{"compound": "Co/Cl/Si(100)-(2×1) (single Co adatom, one Cl per dimer atom)", "method": "HSE06+D3(BJ)//r²SCAN+rVV10", "remark": "the same calculation in r2SCAN+rVV10 missed its lab check on metal adatoms; it lies within the top layers, so is no ordinary adatom; functionals disagree on its spin", "adatom adsorption energy, E_ads = E(slab+atom) − E(slab) − E(atom) [eV]": -2.281}
{"compound": "AlMe2Cl adsorbed on amorphous HfO2 with 6.7 OH per nm²", "system": "coverage 0.84 per nm², intact", "method": "rev-vdW-DF2//r²SCAN+rVV10", "remark": "not checked against measurements; one small patch, and a learned potential made the glass; counts from the monomer, though the vapour can be largely dimers", "energy of adsorption, negative when adsorption is favorable [eV]": -1.88}
{"compound": "the gas-phase dissociation SeO(OH) → SeO + OH", "method": "CCSD(T)//ωB97X-D3(BJ)", "remark": "not checked against measurements", "BDE at 0 K [eV]": 2.59}
{"compound": "cubic copper telluride (CuTe2)", "space_group": "Pa-3, cubic", "system": "r²SCAN geometry", "method": "PBEsol + Boltzmann transport with a constant mean free path", "remark": "the same calculation in r2SCAN missed its lab check", "low-field Hall coefficient R0 at T = 295 K [×10⁻¹⁰ m³/C]": 0.624}
{"compound": "bare (0001) face of ruthenium", "system": "reaction CCTBA → Co2(CO)5(C6H10)* + CO* (CCTBA = dicobalt hexacarbonyl tert-butylacetylene), 1.01 nm² of surface per supercell", "method": "r²SCAN+rVV10", "remark": "not checked against measurements; other bonds change too", "reaction energy before product desorption, relative to the separated reactants, with the surface annealed [eV]": -7.62}
{"compound": "appearance of Cl⁺ from gaseous HfHCl under electron impact (co-products: HfH + 2 e⁻)", "method": "r²SCAN-D4//ωB97X-D3(BJ)", "remark": "not checked against measurements", "thermodynamic threshold (T = 0 K) [eV]": 18.35}
{"compound": "reaction Rh(acac)3* → Rh(CH3C(O)CHC(CH2)O)(acac)2* + H* on Rh(111) precovered with 3.8 NH per nm²", "system": "1.57 nm² cell, acac: acetylacetonate", "method": "RPBE//rev-vdW-DF2", "transition-state energy relative to that on the clean surface, both referenced to the gas phase [eV]": 1.03}
{"compound": "oxygen vacancy with incorporated nitrogen near the interface between amorphous HfO2 and the amorphous In3GaZn2O8 beneath it", "system": "6.4 angstroms inside the In3GaZn2O8 (amorphous) from interface 1", "method": "HSE06", "remark": "one site in one model; includes a wider rearrangement of the stack; this method missed its lab check", "(+3/+2) charge transition level above the VBM of amorphous In3GaZn2O8 [eV]": 1.14}
{"compound": "non-crystalline Ga-Zn oxide of metal composition Ga:Zn = 1:2", "system": "Ga atom (bonded to 4 O at 1.81 to 1.92 Å) (the higher in coupling of 2 such), melt-quench model no. 1, without defects", "method": "HSE06 on r²SCAN geometries", "remark": "such values missed their lab check; a learned potential made the glass", "C_Q(⁷¹Ga) [MHz]": -19.5}
{"compound": "ZrO2", "space_group": "P42/nmc", "system": "Re on Zr's site", "method": "r²SCAN with HSE06 band edges", "remark": "spin-orbit coupling matters here, and is left out; less sure for a partly filled d or f shell; the host's gap may be too narrow", "transition level ε(3+/2+) measured from the VBM [eV]": 2.19, "transition level ε(3+/2+) measured down from the CBM [eV]": 3.52, "transition level ε(2+/+) measured from the VBM [eV]": 2.60, "transition level ε(2+/+) measured down from the CBM [eV]": 3.10, "transition level ε(+/0) measured from the VBM [eV]": 3.89, "transition level ε(+/0) measured down from the CBM [eV]": 1.82}
{"compound": "amorphous indium gallium zinc oxide (In:Ga:Zn = 3:2:1 in atomic ratio) with interstitial hydrogen", "system": "EF = E_CBM, μ = ½E(H2)", "method": "DD-PBE0", "remark": "a learned potential made the glass; not checked against measurements", "site-to-site variation (standard deviation) of ΔHf for the defect with charge +1 [eV]": 0.24, "intersite standard deviation of the energy of formation at charge -1 (hydride centres only at charge -1) [eV]": 0.30}
{"compound": "c-BN", "system": "W_i defect", "method": "r²SCAN with HSE06 band edges", "remark": "a lower state may be missing; not converged with the cell's size; spin-orbit coupling matters here, and is left out; less sure for a partly filled d or f shell; an unsure finite-size correction; the host's gap may be too narrow", "transition level ε(3+/2+) measured from the VBM [eV]": 1.60, "transition level ε(3+/2+) measured down from the CBM [eV]": 4.19, "transition level ε(2+/+) measured from the VBM [eV]": 2.07, "transition level ε(2+/+) measured down from the CBM [eV]": 3.72}